Simulation summary

Formula, Case, Method, Remark, Result
clean Ge(100)-p(2×2) with buckled dimers, "Si atom (bonded to 3 Cl and Si, and to Ge of the surface) of intact adsorbed Si2Cl6, at a coverage of 0.78/nm²", r2SCAN ΔSCF on r2SCAN+rVV10 geometries, "not checked against measurements; at best metastable, as a reacted form is lower", core-level Si 2p3/2 binding-energy shift (relative to Si bonded to 3 Cl and Si in gaseous Si2Cl6) -2.73 eV; initial-state part of the Si 2p3/2 shift (relative to Si bonded to 3 Cl and Si in gaseous Si2Cl6) -0.59 eV; final-state (screening) part of the Si 2p3/2 shift (relative to Si bonded to 3 Cl and Si in gaseous Si2Cl6) -2.14 eV
clean (0001) surface of ruthenium, "Si atom (bonded to 2 C and 2 Cl) of intact adsorbed SiMe2Cl2, at a coverage of 0.99/nm²", r2SCAN ΔSCF on r2SCAN+rVV10 geometries, "not checked against measurements; at best metastable, as a reacted form is lower", "core-level Si 2p3/2 binding-energy shift (relative to Si bonded to 2 C and 2 Cl in gaseous SiMe2Cl2, after adding the adsorbate-free surface's work function) -0.69 eV; initial-state part of the Si 2p3/2 shift (relative to Si bonded to 2 C and 2 Cl in gaseous SiMe2Cl2, after adding the adsorbate-free surface's work function) 1.68 eV; final-state (screening) part of the Si 2p3/2 shift (relative to Si bonded to 2 C and 2 Cl in gaseous SiMe2Cl2, after adding the adsorbate-free surface's work function) -2.37 eV"